Computed values

* amorphous Al2O3 on amorphous InGaZnO4, O vacancy with added S (charge +6; 0.9 Å into the amorphous InGaZnO4 from the interface; nearest its centre are S at 0.0 Å, O at 1.5 Å and O at 1.5 Å) in a stack: PBEsol on HSE06 geometries (remark: atoms' shifts narrowly missed their lab check; one small model of the interface; includes a wider rearrangement of the stack; an unsure alignment; atoms move off their sites) initial-state O 1s binding-energy shift caused by the defect (one atom 3.5 Å from the defect's centre, the higher in value of 2 sorts there) 0.84 eV, initial-state In 3d binding-energy shift caused by the defect (one atom 3.5 Å from the defect's centre) 0.60 eV, initial-state O 1s binding-energy shift caused by the defect (one atom 3.6 Å from the defect's centre) 0.90 eV, initial-state Al 2p binding-energy shift caused by the defect (one atom 3.6 Å from the defect's centre) 1.12 eV
* indium zinc oxide (amorphous, 1 In per 1 Zn), Zn atom (neighbours O at 1.85, 1.93 and 2.02 Å; H at 1.86 Å; nearest metal Zn at 2.84 Å; 1.86 Å from the defect) at an O vacancy holding one H (charge +1; as H on metal; the missing O was bonded to 1 In and 3 Zn; nearest metals In at 1.8 Å, Zn at 2.1 Å, Zn at 2.3 Å, Zn at 3.1 Å and Zn at 3.3 Å): r²SCAN (remark: such values missed their lab check; a learned potential made the glass; includes a lasting rearrangement of the glass) quadrupole coupling C_Q of ⁶⁷Zn -31.1 MHz, field-gradient asymmetry η 0.67
* Al (space group Fm-3m), kink in the B step (close-packed, with a triangular microfacet) on the (111) surface, unreconstructed, from the vicinal (13 15 7) surface with kinks 9.9 Å apart and terraces 8.2 Å wide: GGA-PBEsol lowering of the kink energy by relaxation 40 meV, number of missing neighbours per kink (within 3.41 Å, beyond the straight step's) 1
* indium gallium oxide (amorphous, 3 In per 1 Ga), Ga atom (with a share of the trapped electrons; neighbours O at 1.86, 1.92 and 2.02 Å; nearest metal In at 2.68 Å; 2.37 Å from the defect) at interstitial H (charge -1; as a hydroxyl; nearest metals Ga at 2.3 Å, Ga at 2.4 Å, In at 2.8 Å, In at 3.0 Å and In at 3.1 Å): r²SCAN (remark: a learned potential made the glass; it may ionize in a larger cell; metals trap two of the electrons, and in HSE06 such forms are almost never as stable as charge +1) gain of s electrons in the atom's sphere (relative to the same atom without the defect) 0.14
* product complex of the gas-phase abstraction Rh(C2H4)2(acac) + O → Rh(CH3C(O)CHC(CH2)O)(C2H4)2 + OH, triplet; acac: acetylacetonate: ωB97M-V//ωB97X-D3(BJ) (remark: not checked against measurements) enthalpy at 298 K relative to the separated reactants -145.0 kJ/mol
* indium gallium oxide (amorphous, 1 In per 2 Ga), Ga atom (bonded to 4 O; 3.99 Å from the defect) at an O vacancy holding one H (charge -1; as H on metal; the missing O was bonded to 1 In and 3 Ga; nearest metals Ga at 1.7 Å, Ga at 1.9 Å, Ga at 2.2 Å, In at 2.5 Å and Ga at 3.4 Å): r²SCAN (remark: such values missed their lab check; a learned potential made the glass; it may ionize in a larger cell; metals trap two of the electrons, and in HSE06 such forms are almost never as stable as charge +1) quadrupole coupling C_Q of ⁷¹Ga -21.9 MHz, field-gradient asymmetry η 0.79
* *H2O → *OH + *H on CH2CHCH2*-precovered Ir(111), 2.9 CH2CHCH2* nm⁻², 1.03 nm² surface supercell: RPBE//rev-vdW-DF2 (remark: it binds differently on the clean surface) energy of the transition state less that on the clean surface, both relative to the gas 0.20 eV
* amorphous In-Zn oxide (In:Zn = 2:1), O atom (bonded to 3 In and 1 Zn; 3.23 Å from the defect) at an O vacancy (charge +2; the missing O was bonded to 2 In and 1 Zn; nearest metals In at 2.4 Å, Zn at 2.6 Å, In at 2.8 Å, In at 3.0 Å and In at 3.1 Å): HSE06 on r2SCAN geometries (remark: such values missed their lab check; a learned potential made the glass) quadrupole coupling C_Q of ¹⁷O 2.05 MHz
* adsorbate-free 4H-SiC(11-20) surface, surface C atom (bonded to 3 Si, and to Ga of the adsorbate; level with the adsorbate-free surface's top heavy atom) beside reacted GaMe3 (split into C2H6Ga (on C) and CH3 (on Si)), adsorbed at a surface density of 0.93 × 10¹⁴ per cm²: PBEsol ΔSCF on r2SCAN+rVV10 geometries (remark: its lab check passed, but had no case like this; other products may be lower) core-level C 1s binding energy (from the vacuum level of the adsorbate-free surface, calibrated to one measured line) 288.39 eV, core-level C 1s binding-energy shift (relative to the substrate's own line) 0.29 eV
* O_3≡Si• defect near the SiO2/Si(001) interface (model 4), 3.3 Å into the amorphous SiO2 from interface 1, total charge 0, reaction: Si• + HF → Si-F + H: HISS + transition-state theory with a kT/h prefactor (remark: one path at one site in one model; the released atom ends up bonded, not free; the reactants have a lower arrangement; not checked against measurements) log10 of the zero-point-corrected forward rate per second (at 125 °C) 2.6, log10 of the zero-point-corrected forward rate per second (at 400 °C) 7.0
* the product complex of the gas-phase abstraction Ru(Me-amd)2(CO)2 + OH → Ru(CH3NC(CH3)NCH2)(Me-amd)(CO)2 + H2O, doublet; Me-amd: N,N'-dimethylacetamidinate: ωB97M-V//ωB97X-D3(BJ) (remark: not checked against measurements) enthalpy at 298 K relative to the separated reactants -156.7 kJ/mol
* α-cristobalite SiO2(101) with 4.9 single silanols per nm², band of the skeletal bend at CH bonded to two C and Hf (mixed with the bend of CH bonded to two C and Hf; the higher in wavenumber of 2 such; 3 modes per cell) at the reacting site after the step O-Hf(C5H5)2Cl* + H2O → O-Hf(C5H5)2(OH)* + HCl (earlier: HfCp2Cl2 binds at O-H and loses Cl as HCl), 1.6 nm² cell: r2SCAN+rVV10 (remark: such values missed their lab check in r2SCAN+rVV10; the product may have lower forms) harmonic wavenumber (intensity-weighted mean) 861 cm-1
* gallium zinc oxide (amorphous, 1 Ga per 1 Zn), Zn atom (bonded to 4 O; 3.80 Å from the defect) at an O vacancy holding two H (charge +2; as one H on metal and a hydroxyl; the missing O was bonded to 2 Ga and 1 Zn; nearest metals Zn at 1.7 Å, Ga at 1.8 Å, Ga at 3.0 Å, Ga at 3.1 Å and Ga at 3.6 Å): HSE06 on r2SCAN geometries (remark: such values missed their lab check; a learned potential made the glass; includes a lasting rearrangement of the glass) quadrupole coupling C_Q of ⁶⁷Zn 15.3 MHz
* elementary step RhCl3* → RhCl2* + Cl* on RhAl(110) (Al/Rh termination, Rh precoverage 15.8 nm⁻²), 1.01 nm² surface supercell: optB88-vdW//rev-vdW-DF2 (remark: the same calculation in rev-vdW-DF2 missed its lab check on clean surfaces' barriers; the surface itself rearranges) energy of the transition state relative to the gas-phase reactant -5.08 eV
* Al(MeCp)(CH3) adsorbed on Al-terminated D023-ZrAl3(110): r2SCAN+rVV10//rev-vdW-DF2 (remark: the same calculation in rev-vdW-DF2 missed its lab check; some starts fell apart, so it may be short-lived) formation energy (against Al(s), CH4(g) and H2(g)) 6.50 eV
* uncoated rutile-phase SnO2(110), ordered monolayer of the carboxylic acid C5H10O2 (R-COOH → RCOO* + H*, R = butyl, H* on a surface anion), 2-molecule cell, 3.11 molecules/nm²: rev-vdW-DF2 (remark: this kind of calculation missed its lab check; sensitive to the slab's thickness; such tilts were far too large) mean tilt of the tails from the surface normal 75 degrees
* p(2×1)-O/W(110) (0.5 ML, threefold hollow), Ti atom (in Cl3Ti; bonded to 3 Cl, and to 2 O of the surface) of the adsorbed product of the step TiCl4 → TiCl3* + Cl*, adsorbed at a surface density of 0.88 × 10¹⁴ per cm²: RPBE ΔSCF on r2SCAN+rVV10 geometries (remark: its lab check passed, but had no case like this; its calibration, in a metal, may not carry over; the product may have lower forms; less sure for a transition metal in a compound) core-level Ti 2p3/2 binding energy (from the Fermi level, calibrated to one measured line) 455.46 eV
* elemental silicon (Si), Au_Si–Ga_Si complex, net spin moment: 1 μB for charge +1, 2 μB for charge 0: r²SCAN (remark: the spin is unsure; such values missed their lab check) emission width at 0 K (electron capture at charge +1) 0.07 eV, emission width at 0 K (hole capture at charge 0) 0.04 eV
* a-HfO2-coated a-Al2O3, O atom (bonded to 3 Hf at 2.03 to 2.18 Å; 3.8 Å from the defect's centre; 3.9 Å into the amorphous HfO2 from the interface) at an O vacancy (charge -2; 0.5 Å into the amorphous HfO2 from the interface) in a stack: r2SCAN ΔSCF on HSE06 geometries (remark: atoms' shifts narrowly missed their lab check; one small model of the interface; includes a wider rearrangement of the stack) core-level O 1s binding-energy shift (relative to the same atom without the defect) -0.83 eV
* reaction ZrCpCl3(g) + 2 SiH4(g) → ZrSi2(s) + CpH(g) + 2 H2(g) + 3 HCl(g): r2SCAN+rVV10//rev-vdW-DF2 (remark: this method missed its lab check, putting depositions too far uphill) electronic reaction energy 3.58 eV, reaction free energy with each gas at 1 bar (200 °C) 1.87 eV, reaction free energy with each gas at 1 bar (300 °C) 1.53 eV, reaction free energy with each gas at 1 bar (400 °C) 1.18 eV
* indium zinc oxide (amorphous, 1 In per 5 Zn), Zn atom (bonded to 4 O; 3.00 Å from the defect) at interstitial H (charge -1; as H on metal; nearest metals Zn at 1.6 Å, Zn at 1.9 Å, Zn at 2.1 Å, Zn at 3.0 Å and Zn at 3.1 Å): HSE06 on r2SCAN geometries (remark: such values missed their lab check; a learned potential made the glass; usually not the lowest form at this charge; the sign means little, as η is near 1) quadrupole coupling C_Q of ⁶⁷Zn -12.0 MHz
* an intermediate of the gas-phase protolysis Ru(CH3)Cp(CO)2 + CH3OH → Ru(CH3O)Cp(CO)2 + CH4, singlet, in which the incoming O or N is bound to a CO's carbon: PBE0-D3(BJ)//ωB97X-D3(BJ) (remark: not checked against measurements) enthalpy at 298 K relative to the separated reactants 41.3 kJ/mol
* gaseous PMe2(SiMe3)⁺, doublet, cation of: dimethyl(trimethylsilyl)phosphine: ωB97X-D3(BJ) Hirshfeld charge on the P atom 0.33 e, Hirshfeld charge on each methyl ligand 0.14 e, Hirshfeld charge on the trimethylsilyl ligand 0.40 e, Hirshfeld spin population on the P atom 0.73, Hirshfeld spin population on each methyl ligand 0.08, Hirshfeld spin population on the trimethylsilyl ligand 0.10
* elementary step CH3* → CH2* + H* on the Si-precovered (15.8 per nm²) Si-terminated PtSi(011) surface, axes b < a < c, 1.58 nm² surface supercell: optB88-vdW//rev-vdW-DF2 (remark: the same calculation in rev-vdW-DF2 missed its lab check on clean surfaces' barriers; the surface itself rearranges; the layer rearranges into a lower form than its reference; an adsorbed state may be short-lived; the barrier may be too high, as the path starts above the reactants' lowest state; the search may have missed a lower arrangement of the layer) reverse activation barrier from the separately adsorbed products 2.16 eV